Calculated properties

At the r2SCAN level, NaSi19C18H15 (space group P1) shows an atomic volume of 12 Å3/atom.